formula & space group & system & functional & remark & result \\
\hline
GeHfO$_{3}$ & Amm2 & on the lattice of GeTiO3 & PBE & - & hole conductivity effective mass (directional harmonic mean) 0.709 m0 \\
Sn$_{3}$Mg$_{2}$O$_{5}$ & R3m & - & r²SCAN & doubtful: it includes the strain energy of another functional's geometry & formation enthalpy -1.69 eV per atom \\
Mo$_{2}$S$_{3}$Te & Imm2 & - & r2SCAN+rVV10 & - & calculated min. direct gap 0.704 eV \\
Sc2O2Se & I4/mmm & at 10 GPa & rev-vdW-DF2 & - & m$_{e}$* 3.64 m0 \\